Computed values

LaNi9In2 [P4/mbm], (100) surface, 4.1 Å film by PBEsol+SOC (remark: doubtful: it includes the strain energy of another functional's geometry) -> surface energy σ 1.9 J/m^2
orthorhombic La₂OSe₂ (100) surface [Cmc2₁], 6.2 Å thin film by SevenNet-l3i5 (machine-learned potential) -> surface energy σ 0.8 J/m^2